{"formula": "Y8Zn", "sg": "I4/mmm, tetragonal", "xc": "r²SCAN", "electron population outside the atomic regions per formula unit": 0.77}
{"formula": "Ba2AlTaO6 (barium aluminum tantalate)", "sg": "R-3m, rhombohedral", "xc": "r²SCAN", "Bader volume averaged over Ba sites [Å³]": 21.7, "Bader volume averaged over Al sites [Å³]": 3.3, "Bader volume averaged over Ta sites [Å³]": 8.9, "Bader volume averaged over O sites [Å³]": 13.2}
{"formula": "Zr2TiIn2", "sg": "C2/m, monoclinic", "xc": "r²SCAN", "magnetic moment [μ_B/atom]": 0.00}
{"formula": "NiCuAl", "sg": "Pnma, orthorhombic", "xc": "r²SCAN", "product of resistivity and electron mean free path along the least favourable axis [×10⁻¹⁶ Ω m²]": 16.3}